Relaxed structures from a DFT study of Mo on Al's site at the 1/2⟨110⟩ 60° dislocation in Al (Fm-3m)

They can include metastable forms and reference structures, such as a clean host or a free molecule. Learned potentials proposed many of the starting structures, and made any amorphous part.

The defect in the dipole's cell (Al629Mo), relaxed in PBEsol with the first 426 atoms held:
630
Lattice="43.3893 0 -0.7098 1.2841 27.7781 0.7352 0 0 8.5178" pbc="T T T"
Al 42.283 10.453 -0.291
Al 39.009 12.646 -0.262
Al 24.313 5.518 -0.17
Al 40.767 8.048 -0.192
Al 37.442 10.248 -0.186
Al 34.174 12.468 -0.155
Al 36.067 0.99 -0.058
Al 32.639 3.179 -0.118
Al 37.671 3.33 -0.068
Al 29.294 5.449 -0.14
Al 34.268 5.519 -0.109
Al 39.254 5.678 -0.104
Al 26.018 7.792 -0.125
Al 30.944 7.769 -0.119
Al 21.109 7.94 -0.125
Al 35.867 7.873 -0.133
Al 27.684 10.086 -0.096
Al 32.569 10.109 -0.125
Al 22.811 10.21 -0.08
Al 41.154 1.187 -0.003
Al 42.734 3.523 -0.03
Al 2.209 8.272 0.344
Al 3.698 10.674 0.251
Al 0.896 5.864 0.652
Al 2.873 1.386 0.794
Al 4.491 3.717 0.83
Al 39.265 24.295 0.781
Al 44.328 24.488 0.819
Al 40.845 26.63 0.753
Al 41.233 19.77 0.943
Al 42.745 22.14 0.854
Al 8.019 1.49 0.991
Al 42.991 15.171 1.014
Al 39.718 17.365 1.043
Al 13.153 1.408 1.09
Al 9.747 3.768 1.118
Al 6.125 5.994 1.135
Al 41.42 12.756 1.096
Al 38.171 14.949 1.142
Al 14.944 3.61 1.175
Al 21.814 5.596 1.242
Al 43.195 8.152 1.166
Al 39.868 10.345 1.187
Al 36.594 12.546 1.214
Al 35.153 3.246 1.332
Al 26.805 5.466 1.262
Al 31.78 5.468 1.298
Al 36.758 5.592 1.316
Al 16.768 5.804 1.251
Al 41.759 5.77 1.322
Al 11.492 6.012 1.274
Al 28.48 7.762 1.299
Al 33.406 7.808 1.298
Al 23.559 7.853 1.292
Al 18.676 8.045 1.302
Al 38.322 7.954 1.264
Al 13.914 8.303 1.338
Al 25.244 10.131 1.331
Al 30.127 10.079 1.312
Al 35.008 10.167 1.269
Al 38.609 1.086 1.392
Al 40.196 3.424 1.367
Al 9.278 8.399 1.398
Al 20.391 10.314 1.353
Al 15.6 10.571 1.396
Al 17.28 12.84 1.433
Al 10.841 10.766 1.463
Al 12.485 13.056 1.479
Al 14.131 15.335 1.505
Al 9.285 15.421 1.545
Al 15.8 17.611 1.541
Al 2.543 26.828 1.519
Al 4.59 8.361 1.597
Al 6.091 10.733 1.584
Al 7.673 13.087 1.55
Al 4.438 15.35 1.617
Al 1.169 17.57 1.647
Al 6.042 17.709 1.586
Al 10.927 17.733 1.557
Al 2.744 19.945 1.594
Al 12.593 20.028 1.586
Al 7.667 20.05 1.58
Al 4.342 22.299 1.57
Al 14.298 22.302 1.631
Al 9.317 22.37 1.6
Al 5.97 24.639 1.578
Al 7.621 26.969 1.622
Al 2.851 12.971 1.67
Al 16.026 24.549 1.694
Al 10.992 24.67 1.651
Al 12.698 26.944 1.728
Al 1.298 10.569 1.763
Al 1.9 3.621 2.147
Al 38.295 26.529 2.14
Al 0.314 1.288 2.159
Al 3.465 5.945 2.217
Al 41.802 24.394 2.223
Al 43.389 26.731 2.198
Al 5.437 1.463 2.298
Al 43.678 19.864 2.326
Al 40.24 22.048 2.268
Al 7.12 3.751 2.441
Al 43.83 12.869 2.449
Al 42.132 17.473 2.403
Al 38.805 19.665 2.425
Al 15.714 1.298 2.523
Al 10.59 1.477 2.476
Al 42.283 10.453 2.548
Al 40.58 15.061 2.495
Al 17.508 3.488 2.596
Al 12.357 3.721 2.583
Al 40.767 8.048 2.648
Al 39.009 12.646 2.577
Al 32.639 3.179 2.722
Al 29.294 5.449 2.7
Al 24.312 5.518 2.669
Al 34.268 5.519 2.73
Al 19.304 5.694 2.663
Al 39.254 5.678 2.736
Al 14.176 5.92 2.684
Al 8.78 6.023 2.666
Al 26.018 7.792 2.714
Al 30.943 7.769 2.72
Al 21.109 7.94 2.714
Al 35.867 7.873 2.706
Al 16.274 8.166 2.736
Al 27.684 10.086 2.743
Al 32.569 10.109 2.714
Al 37.442 10.248 2.653
Al 34.174 12.468 2.684
Al 36.067 0.99 2.781
Al 41.154 1.187 2.837
Al 37.671 3.33 2.771
Al 42.734 3.523 2.809
Al 11.592 8.408 2.785
Al 22.811 10.21 2.76
Al 17.988 10.436 2.791
Al 13.221 10.698 2.846
Al 19.672 12.708 2.832
Al 6.946 8.365 2.88
Al 8.466 10.761 2.934
Al 14.886 12.964 2.875
Al 10.078 13.096 2.929
Al 16.541 15.235 2.907
Al 11.711 15.399 2.942
Al 5.264 13.044 3.023
Al 6.861 15.402 2.995
Al 3.602 17.651 3.031
Al 8.484 17.739 2.988
Al 13.367 17.689 2.969
Al 5.204 20.01 3.003
Al 15.051 19.967 3.008
Al 10.131 20.057 3.002
Al 1.852 22.226 2.984
Al 6.83 22.35 3.002
Al 11.806 22.353 3.037
Al 3.457 24.572 2.968
Al 8.481 24.676 3.034
Al 5.082 26.911 2.983
Al 3.698 10.674 3.091
Al 2.017 15.271 3.087
Al 13.506 24.626 3.097
Al 10.161 26.978 3.105
Al 2.209 8.272 3.184
Al 15.237 26.868 3.173
Al 0.896 5.864 3.491
Al 2.873 1.386 3.633
Al 39.265 24.295 3.62
Al 40.845 26.63 3.592
Al 4.491 3.717 3.669
Al 42.745 22.14 3.694
Al 44.328 24.488 3.658
Al 8.019 1.49 3.83
Al 41.233 19.77 3.782
Al 13.153 1.408 3.929
Al 41.42 12.756 3.935
Al 42.991 15.171 3.853
Al 39.718 17.365 3.882
Al 14.944 3.61 4.014
Al 9.747 3.768 3.958
Al 6.125 5.994 3.974
Al 43.195 8.152 4.005
Al 39.868 10.345 4.027
Al 38.171 14.949 3.981
Al 26.805 5.466 4.102
Al 31.78 5.468 4.137
Al 21.814 5.596 4.082
Al 16.768 5.804 4.09
Al 11.492 6.012 4.114
Al 28.48 7.762 4.138
Al 33.406 7.808 4.137
Al 23.559 7.853 4.131
Al 18.676 8.045 4.142
Al 38.322 7.954 4.104
Al 35.008 10.167 4.108
Al 36.594 12.546 4.053
Al 38.609 1.086 4.231
Al 35.153 3.246 4.171
Al 40.196 3.424 4.206
Al 36.758 5.592 4.155
Al 41.759 5.77 4.161
Al 13.914 8.303 4.177
Al 9.278 8.399 4.238
Al 25.244 10.131 4.17
Al 30.127 10.079 4.152
Al 20.391 10.314 4.192
Al 15.6 10.571 4.235
Al 10.841 10.766 4.302
Al 17.28 12.84 4.272
Al 12.485 13.056 4.318
Al 14.131 15.335 4.344
Al 4.59 8.361 4.436
Al 6.091 10.733 4.423
Al 7.673 13.087 4.389
Al 9.285 15.421 4.384
Al 15.8 17.611 4.38
Al 6.042 17.709 4.425
Al 10.927 17.733 4.397
Al 2.744 19.945 4.433
Al 12.593 20.028 4.425
Al 7.667 20.05 4.419
Al 4.342 22.299 4.409
Al 9.317 22.37 4.44
Al 5.97 24.639 4.417
Al 2.543 26.828 4.358
Al 2.851 12.971 4.509
Al 4.438 15.35 4.456
Al 1.169 17.57 4.487
Al 14.298 22.302 4.47
Al 16.026 24.549 4.533
Al 10.992 24.67 4.49
Al 7.621 26.969 4.461
Al 1.298 10.569 4.602
Al 12.698 26.944 4.567
Al 0.314 1.288 4.998
Al 1.9 3.621 4.986
Al 38.295 26.529 4.98
Al 43.389 26.731 5.037
Al 5.437 1.463 5.137
Al 3.465 5.945 5.056
Al 40.24 22.048 5.107
Al 41.802 24.394 5.062
Al 42.132 17.473 5.243
Al 43.678 19.864 5.165
Al 10.59 1.477 5.316
Al 7.12 3.751 5.281
Al 43.83 12.869 5.289
Al 40.58 15.061 5.334
Al 38.805 19.665 5.265
Al 15.714 1.298 5.362
Al 17.508 3.488 5.436
Al 12.357 3.721 5.422
Al 42.283 10.453 5.387
Al 39.009 12.646 5.417
Al 29.294 5.449 5.539
Al 24.312 5.518 5.508
Al 19.304 5.694 5.502
Al 14.176 5.92 5.523
Al 8.78 6.023 5.506
Al 35.867 7.873 5.545
Al 40.767 8.048 5.487
Al 37.442 10.248 5.493
Al 34.174 12.468 5.523
Al 36.067 0.99 5.62
Al 32.639 3.179 5.561
Al 37.671 3.33 5.61
Al 42.734 3.523 5.648
Al 34.268 5.519 5.57
Al 39.254 5.678 5.575
Al 26.018 7.792 5.553
Al 30.944 7.769 5.56
Al 21.109 7.94 5.553
Al 16.274 8.166 5.576
Al 11.592 8.408 5.624
Al 27.684 10.086 5.582
Al 32.569 10.109 5.554
Al 22.811 10.21 5.599
Al 17.988 10.436 5.63
Al 41.154 1.187 5.676
Al 6.946 8.365 5.72
Al 13.221 10.698 5.685
Al 19.672 12.708 5.671
Al 14.886 12.964 5.714
Al 16.541 15.235 5.746
Al 8.466 10.761 5.773
Al 10.078 13.096 5.768
Al 6.861 15.402 5.835
Al 11.711 15.399 5.781
Al 8.484 17.739 5.827
Al 13.367 17.689 5.809
Al 5.204 20.01 5.842
Al 15.051 19.967 5.847
Al 10.131 20.057 5.841
Al 1.852 22.226 5.823
Al 6.83 22.35 5.841
Al 3.457 24.572 5.807
Al 5.082 26.911 5.823
Al 3.698 10.674 5.93
Al 5.264 13.044 5.863
Al 2.017 15.271 5.926
Al 3.602 17.651 5.871
Al 11.806 22.353 5.877
Al 13.506 24.626 5.936
Al 8.481 24.676 5.873
Al 10.161 26.978 5.945
Al 2.209 8.272 6.023
Al 15.237 26.868 6.012
Al 0.896 5.864 6.33
Al 40.845 26.63 6.432
Al 2.873 1.386 6.472
Al 4.491 3.717 6.508
Al 42.745 22.14 6.533
Al 39.265 24.295 6.459
Al 44.328 24.488 6.497
Al 41.233 19.77 6.622
Al 8.019 1.49 6.669
Al 42.991 15.171 6.692
Al 39.718 17.365 6.722
Al 13.153 1.408 6.769
Al 9.747 3.768 6.797
Al 6.125 5.994 6.814
Al 43.195 8.152 6.845
Al 41.42 12.756 6.775
Al 38.171 14.949 6.82
Al 14.944 3.61 6.853
Al 26.805 5.466 6.941
Al 21.814 5.596 6.921
Al 16.768 5.804 6.929
Al 38.322 7.954 6.943
Al 35.008 10.167 6.948
Al 39.868 10.345 6.866
Al 36.594 12.546 6.893
Al 35.153 3.246 7.01
Al 40.196 3.424 7.046
Al 31.78 5.468 6.976
Al 36.758 5.592 6.995
Al 41.759 5.77 7
Al 11.493 6.012 6.953
Al 28.48 7.762 6.977
Al 33.406 7.808 6.976
Al 23.559 7.853 6.971
Al 18.676 8.045 6.981
Al 13.914 8.303 7.016
Al 25.244 10.131 7.01
Al 30.127 10.079 6.991
Al 20.391 10.314 7.032
Al 38.609 1.086 7.071
Al 9.278 8.399 7.077
Al 15.6 10.571 7.074
Al 10.841 10.766 7.142
Al 17.28 12.84 7.112
Al 7.673 13.087 7.228
Al 12.485 13.056 7.157
Al 14.131 15.335 7.183
Al 9.285 15.421 7.223
Al 15.8 17.611 7.219
Al 10.927 17.733 7.236
Al 4.342 22.299 7.248
Al 2.543 26.828 7.197
Al 4.59 8.361 7.275
Al 6.091 10.733 7.262
Al 2.851 12.971 7.348
Al 4.438 15.35 7.295
Al 1.169 17.57 7.326
Al 6.042 17.709 7.265
Al 2.744 19.945 7.273
Al 12.593 20.028 7.264
Al 7.667 20.05 7.258
Al 14.298 22.302 7.31
Al 9.317 22.37 7.279
Al 5.97 24.639 7.256
Al 10.992 24.67 7.33
Al 7.621 26.969 7.301
Al 1.298 10.569 7.442
Al 16.026 24.549 7.372
Al 12.698 26.944 7.406
Al 0.314 1.288 7.838
Al 1.9 3.621 7.826
Al 38.295 26.529 7.819
Al 3.465 5.945 7.895
Al 40.24 22.048 7.947
Al 41.802 24.394 7.901
Al 43.389 26.731 7.876
Al 5.437 1.463 7.977
Al 43.678 19.864 8.005
Al 7.12 3.751 8.12
Al 43.83 12.869 8.128
Al 42.132 17.473 8.082
Al 38.805 19.665 8.104
Al 15.714 1.298 8.202
Al 10.59 1.477 8.155
Al 40.58 15.061 8.174
Al 17.508 3.488 8.275
Al 12.357 3.721 8.262
Al 19.304 5.694 8.341
Al 8.78 6.023 8.345
Al 14.176 5.92 8.362
Al 16.274 8.166 8.415
Al 11.592 8.408 8.464
Al 17.988 10.436 8.47
Al 13.221 10.698 8.524
Al 19.672 12.708 8.511
Al 6.946 8.365 8.559
Al 8.466 10.761 8.613
Al 14.886 12.964 8.553
Al 10.078 13.096 8.607
Al 16.541 15.235 8.586
Al 11.711 15.399 8.621
Al 13.367 17.689 8.648
Al 3.457 24.572 8.647
Al 5.264 13.044 8.702
Al 6.861 15.402 8.674
Al 3.602 17.651 8.71
Al 8.484 17.739 8.667
Al 5.204 20.01 8.681
Al 15.051 19.967 8.687
Al 10.131 20.057 8.68
Al 1.852 22.226 8.663
Al 6.83 22.35 8.681
Al 11.806 22.353 8.716
Al 8.481 24.676 8.713
Al 5.082 26.911 8.662
Al 2.017 15.271 8.766
Al 13.506 24.626 8.776
Al 10.161 26.978 8.784
Al 15.237 26.868 8.852
Al 25.892 0.864 -0.296
Al 30.967 0.811 -0.185
Al 27.613 3.144 -0.205
Al 22.579 3.281 -0.242
Al 29.325 12.395 -0.08
Al 30.955 14.712 -0.078
Al 24.486 12.498 -0.042
Al 26.141 14.814 -0.011
Al 29.435 19.333 0.056
Al 24.823 19.639 0.143
Mo 26.784 21.84 0.191
Al 32.307 21.787 0.202
Al 28.627 23.986 0.269
Al 23.553 24.275 0.281
Al 25.394 26.425 0.347
Al 30.533 26.277 0.404
Al 34.027 24.041 0.631
Al 35.708 26.412 0.663
Al 37.707 21.956 0.799
Al 23.355 0.971 1.107
Al 18.263 1.185 1.107
Al 36.418 19.536 1.132
Al 28.428 0.828 1.153
Al 25.101 3.199 1.188
Al 20.048 3.38 1.174
Al 34.936 17.13 1.222
Al 33.501 0.883 1.306
Al 30.125 3.13 1.253
Al 31.752 12.409 1.308
Al 33.36 14.766 1.285
Al 26.898 12.429 1.359
Al 22.079 12.603 1.393
Al 28.538 14.732 1.377
Al 23.752 14.892 1.432
Al 30.195 17.014 1.378
Al 31.713 19.448 1.439
Al 18.952 15.121 1.471
Al 25.435 17.224 1.469
Al 20.643 17.404 1.517
Al 27.125 19.521 1.534
Al 22.413 19.696 1.565
Al 17.508 19.873 1.585
Al 29.358 21.711 1.564
Al 24.389 21.944 1.606
Al 19.29 22.122 1.635
Al 26.158 24.105 1.649
Al 31.25 23.936 1.723
Al 21.056 24.354 1.706
Al 27.963 26.331 1.772
Al 22.844 26.557 1.776
Al 17.774 26.764 1.768
Al 33.108 26.285 1.969
Al 35.149 21.865 2.076
Al 36.697 24.197 2.147
Al 25.894 0.89 2.539
Al 20.811 1.074 2.527
Al 37.325 17.243 2.543
Al 27.617 3.148 2.632
Al 22.579 3.28 2.597
Al 35.769 14.84 2.634
Al 30.978 0.823 2.651
Al 32.554 17.075 2.732
Al 34.057 19.444 2.72
Al 29.322 12.4 2.758
Al 24.483 12.497 2.798
Al 30.949 14.714 2.76
Al 26.14 14.789 2.823
Al 27.802 17.076 2.842
Al 21.348 14.997 2.871
Al 23.039 17.279 2.917
Al 29.419 19.355 2.923
Al 18.228 17.504 2.952
Al 24.745 19.541 2.996
Al 19.951 19.775 2.995
Al 32.452 21.817 3.043
Al 26.911 21.855 2.978
Al 21.795 22.033 3.052
Al 16.792 22.22 3.057
Al 28.774 24.073 3.14
Al 23.634 24.227 3.105
Al 18.543 24.446 3.123
Al 30.55 26.303 3.236
Al 25.413 26.439 3.189
Al 20.315 26.656 3.189
Al 34.102 24.074 3.466
Al 35.717 26.423 3.501
Al 37.71 21.959 3.644
Al 23.356 0.968 3.949
Al 18.264 1.184 3.945
Al 28.44 0.835 3.996
Al 25.103 3.198 4.028
Al 20.045 3.382 4.013
Al 36.418 19.545 3.972
Al 30.13 3.134 4.095
Al 31.751 12.407 4.147
Al 33.356 14.768 4.123
Al 34.936 17.134 4.061
Al 33.512 0.892 4.151
Al 26.898 12.432 4.202
Al 22.077 12.596 4.233
Al 28.54 14.732 4.218
Al 30.181 17.028 4.216
Al 23.746 14.887 4.273
Al 18.949 15.116 4.31
Al 25.429 17.159 4.316
Al 31.716 19.481 4.269
Al 20.646 17.399 4.36
Al 27.088 19.503 4.384
Al 22.361 19.672 4.413
Al 17.515 19.877 4.427
Al 29.586 21.771 4.431
Al 24.359 21.919 4.455
Al 19.294 22.124 4.477
Al 26.209 24.131 4.51
Al 21.077 24.348 4.538
Al 31.397 24.004 4.571
Al 27.986 26.376 4.612
Al 22.87 26.541 4.607
Al 17.774 26.764 4.605
Al 33.123 26.307 4.808
Al 35.134 21.869 4.919
Al 36.69 24.197 4.993
Al 25.894 0.881 5.386
Al 20.813 1.076 5.359
Al 22.579 3.28 5.437
Al 37.323 17.246 5.384
Al 30.979 0.824 5.498
Al 27.618 3.147 5.475
Al 35.767 14.842 5.473
Al 29.322 12.398 5.6
Al 24.483 12.495 5.638
Al 30.95 14.713 5.598
Al 32.549 17.08 5.567
Al 34.058 19.444 5.563
Al 26.14 14.781 5.672
Al 21.348 14.998 5.715
Al 27.804 17.071 5.686
Al 29.413 19.367 5.748
Al 23.04 17.276 5.767
Al 18.228 17.506 5.79
Al 24.742 19.542 5.801
Al 19.953 19.777 5.847
Al 32.425 21.806 5.903
Al 26.892 21.882 5.915
Al 21.796 22.032 5.892
Al 16.791 22.219 5.898
Al 28.784 24.077 5.926
Al 23.626 24.232 5.954
Al 18.545 24.445 5.956
Al 25.418 26.432 6.03
Al 20.312 26.659 6.024
Al 30.558 26.306 6.084
Al 34.068 24.074 6.309
Al 35.712 26.421 6.344
Al 37.699 21.96 6.482
Al 28.432 0.825 6.84
Al 23.36 0.964 6.785
Al 18.261 1.187 6.782
Al 36.416 19.545 6.815
Al 30.127 3.131 6.934
Al 25.102 3.195 6.87
Al 20.049 3.38 6.852
Al 34.936 17.133 6.903
Al 33.503 0.883 6.99
Al 26.898 12.424 7.042
Al 31.753 12.408 6.986
Al 33.359 14.769 6.962
Al 22.08 12.601 7.074
Al 28.54 14.725 7.062
Al 23.751 14.887 7.114
Al 30.19 17.017 7.05
Al 31.722 19.446 7.093
Al 18.952 15.121 7.152
Al 25.438 17.215 7.162
Al 20.645 17.405 7.2
Al 27.116 19.536 7.225
Al 22.413 19.697 7.262
Al 17.509 19.874 7.268
Al 29.34 21.738 7.289
Al 24.387 21.958 7.309
Al 19.289 22.122 7.32
Al 31.249 23.949 7.414
Al 26.163 24.116 7.384
Al 21.055 24.355 7.377
Al 22.84 26.561 7.442
Al 17.774 26.764 7.444
Al 27.973 26.328 7.45
Al 33.108 26.288 7.654
Al 35.1 21.869 7.755
Al 36.682 24.192 7.832
Al 20.808 1.076 8.201
Al 37.325 17.242 8.221
Al 35.768 14.839 8.312
Al 32.552 17.074 8.406
Al 34.048 19.448 8.405
Al 27.808 17.106 8.528
Al 21.352 15.006 8.553
Al 23.046 17.291 8.599
Al 18.228 17.51 8.629
Al 19.977 19.786 8.68
Al 21.839 22.046 8.731
Al 16.787 22.221 8.738
Al 18.544 24.447 8.8
Al 20.299 26.667 8.867
